Calculated properties

| Crystal | Symmetry | Method | Remark | Heat of formation [eV/atom] |
|---|---|---|---|---|
| Zn3Cd5S8 | Pm | DFT (r2SCAN) | - | -0.8 |
| SbPSe | P4/nmm, No. 129 | DFT (r2SCAN) | - | 0.2 |
| Hf2TiNiSi4 | Pmm2, No. 25 | PET-OMat-S (machine-learned potential) | - | -0.4 |
| In4AsP3S8Se8 | C2, No. 5 | DFT (r2SCAN) | - | -0.4 |
| Ga5NAs3Bi | R3m, No. 160 | DFT (r2SCAN) | - | -0.1 |
| Ag2ZnAlTe4 | Aem2, No. 39 | DFT (r2SCAN) | - | -0.3 |
| Zr3C4 | Immm | SOGGA11 | - | -0.4 |
| MgMoN2 | P63mc | vdW-DF3-opt1 | - | -0.8 |
| Mg4PbSiO8 | P3m1, No. 156 | MACE-MPA-0+D3(BJ) (machine-learned potential) | - | -2.5 |
| HfSb | P4/nmm | DFT (r2SCAN) | - | -0.5 |
| HfPdMn | I4mm, No. 107 | PET-OMat-S (machine-learned potential) | not the ground state | -0.3 |
| Sc2InSbO6 | R3 | DFT (r2SCAN) | - | -2.6 |
| V2Se5 | Pmmn, No. 59 | DFT (r2SCAN) | doubtful: it includes the strain energy of another functional's geometry | -0.4 |
| YRh2GaSn | P4/nmm, No. 129 | AM05 | doubtful: it includes the strain energy of another functional's geometry | -0.7 |
| AuSnBi | Cm, No. 8 | PET-OMat-S (machine-learned potential) | doubtful | -0.1 |
| MnPt3Pd | Imm2, No. 44 | DFT (r2SCAN) | not the ground state; doubtful: it includes the strain energy of another functional's geometry | -0.3 |